We ran BLYP on ordered Hf1.5Zr0.5CN (space group R3m) and found that its DOS within ~0.4 eV of E_F is 0.235 states/eV per atom.